Calculated properties

* In–As bond oxidation in In(OH)2(H2O)-AsH2 (InAs cluster model) by aqueous H2O2, with 6 extra water molecules treated explicitly, 1 mol L⁻¹ etchant, oxidation via a multistep mechanism: ωB97M-V/SMD//B3LYP-D4 (remark: this method missed its lab check; includes the metal's uptake of water; the metal may hold too few waters) Gibbs free energy of association of the separated reactants into the reactant complex at 25 °C -25.7 kJ mol⁻¹, free energy of activation from the separated reactants to the first transition state at 25 °C (In–O bond formation with 2 hydrogen transfers) 14.7 kJ mol⁻¹, ΔG of the intermediate vs. separated reactants (bond intact, new ligand other than H2O on the metal, 25 °C) -16.3 kJ mol⁻¹, ΔG(separated reactants → product complex) at 25 °C -288.2 kJ mol⁻¹
* wurtzite AlN (P63mc), Hf on Al's site next to Sc on Al's site, charge 0, spin 1/2, about C1 symmetry, nucleus: Sc with 4 N at 2.05 to 2.11 Å, part of the defect and with the most spin: hybrid DFT (HSE06) (remark: transition-metal guests' couplings missed their lab check; the orbital term is left out, and may be large) ⁴⁵Sc principal hyperfine coupling constant (smallest in magnitude) -0.20 MHz, eigenvalue of the hyperfine matrix A(⁴⁵Sc) with the middle absolute value -15.4 MHz, eigenvalue of the hyperfine matrix A(⁴⁵Sc) with the largest absolute value 85.2 MHz, ⁴⁵Sc hyperfine A_iso (core-polarization term) -36.5 MHz